formula & space group & system & functional & remark & result \\
\hline
Al1 As1 Ga1 P1 & Pm, no. 6 & - & GFN1-xTB (tight binding) & - & volume per atom 22.2 Å³/atom \\
Ge1 Sn1 & P63mc, no. 186 & - & rev-vdW-DF2 & - & compression modulus 44 GPa \\
As1 B3 Sb2 & Imm2, no. 44 & biaxially strained by +1.5% in the (001) plane, cell otherwise fixed & MACE-MPA-0 (machine-learned potential) & - & strain energy 5.798 meV per atom; average in-plane normal stress (+ tensile, − compressive) 3.538 GPa \\
Pb3CdSe2Te2 & R3m & +0.75% shear strain between [11-20] and [1-100] & MACE-MPA-0 (machine-learned potential) & - & strain energy 0.066 meV per atom; shear stress σs 0.090 GPa \\
Ag1 Al4 Ir1 Ni2 & P4/mmm, no. 123 & - & revTPSS & doubtful: it includes the strain energy of another functional's geometry & ΔEf -0.51 eV per atom \\
Al1 Cu2 Ni1 & P2/m, no. 10 & +1.2% (010) biaxial strain & optB88-vdW & - & volume per atom 12.3 Å³/atom \\
Ba3Sn2TiO9 & P4/mmm & - & rigid-ion Morse (force field) & - & compression modulus 156 GPa \\
Ba1 Nb2 O6 Ta1 & Amm2, no. 38 & - & MACE-MPA-0 (machine-learned potential) & - & ΔEf -2.34 eV per atom \\
Zn2PBr & - & sheet, +1.5% uniaxial strain along a shortest lattice vector, other dimensions held & PBEsol+D3 & doubtful & electron affinity (EA) 3.87 eV \\
Al1 In1 Se1 Te1 & P3m1, no. 156 & +1.6% (0001) biaxial strain & LDA & - & strain energy 3.433 meV per atom; average in-plane normal stress (+ tensile, − compressive) 1.279 GPa \\
In2 S1 Se1 & P-6m2, no. 187 & - & LDA & without LO-TO splitting & ω_max(Γ) 282 1/cm \\
Ag1 Mo1 & Cmmm, no. 65 & +2% axial strain in the [001] direction & LDA & - & density of states within about 0.2 eV of the Fermi energy 0.734 states/eV per atom; strain energy 1.878 meV per atom; uniaxial stress (+ tensile, − compressive) 2.547 GPa \\
rhombohedral Sb2Se3 & R-3m & - & r²SCAN+D4 & - & min. optical phonon freq. at Γ (imag. as negative) 49.92 1/cm \\
Ge1 O2 Zn1 & P4/nmm, no. 129 & - & LDA & - & CBM effective mass 0.49 mₑ \\
Ag1 Br4 Cu1 Rb1 & P42/mmc, no. 131 & - & r2SCAN & - & density of states within about 0.4 eV of the Fermi energy 0.192 states/eV per atom; ΔE relative to the I-4m2 configuration 0.534 meV per atom \\
Ir2Pt2GeSi3 & Pm & +1% uniaxial strain along [100] & r2SCAN & - & density of states within about 0.2 eV of the Fermi energy 0.133 states/eV per atom; strain energy 1.566 meV per atom; uniaxial stress (+ tensile, − compressive) 3.337 GPa \\
MgZn7O8 & P3m1 & - & rigid-ion Morse (force field) & - & volume per atom 11.7 Å³/atom \\
Ti2Nb3WN6 & P3m1 & - & SevenNet-l3i5 (machine-learned potential) & - & ΔEf -1.04 eV per atom \\
As1 Eu1 I1 Sr1 & R3m, no. 160 & strained +4.5% in shear between [1-100] and [0001] & PBEsol & - & largest single-site spin moment (m_max) 6.600 Bohr magnetons; strain energy 5.286 meV per atom; shear stress σs 1.184 GPa \\
Bi2 Cd1 Pb1 & P-4m2, no. 115 & at a pressure of 2 GPa & AM05 & - & volume per atom 37.4 Å³/atom \\
CsAgF2 & R-3m & - & PW91 & - & calculated smallest direct gap 2.044 eV \\
Ge2 N8 Si3 Sn1 & Pm, no. 6 & - & MACE-MPA-0 (machine-learned potential) & - & ΔEf -0.52 eV per atom \\
Cs1 O6 Ti2 Y1 & P4/mmm, no. 123 & at a pressure of 5 GPa & PBE & - & cell length a 3.951 Å; c-axis lattice parameter 7.749 Å; ρ 5.676 g cm⁻³; ⟨dNN⟩ 2.100 Å; shortest O–neighbor distance in the first coordination shell 1.899 Å; maximum distance from O to its first-shell neighbors 1.994 Å \\
As & - & sheet & LDA & - & min. optical phonon freq. at Γ (imag. as negative) 254.3 1/cm \\